First-principles data

At the DFT-r2SCAN level, Cs2IrAgH6 [P-3m1] shows a m_e* (DOS) of 2.0 m₀, an electron effective density of states (Nc) at room temperature of 7.1e+19 cm⁻³, an energy distance from the lowest conduction band to the next of 1.00 eV, an effective hole mass of 9.7 m₀, a hole DOS mass m_dh of 24 m₀ and an effective DOS N_v (T = 300 K) of 3e+21 cm⁻³. At the r²SCAN+rVV10 level, La6Al2SiSe14 [P3] shows a m_e* (DOS) of 1.3 m₀, an electron effective density of states (Nc) at room temperature of 3.6e+19 cm⁻³, an energy distance from the lowest conduction band to the next of 0.33 eV, an effective hole mass of 0.75 m₀, a hole DOS mass m_dh of 0.87 m₀ and an effective DOS N_v (T = 300 K) of 2e+19 cm⁻³.